Computed values

Within MACE-MPA-0 (machine-learned potential), Y2Mn2Ga (Cmmm) is found to have a formation energy of -0.16 eV per atom.
TaV3Nb2Ru2 (Fmmm, No. 69) was studied in DFT (r2SCAN), where its formation energy equals -0.23 eV per atom.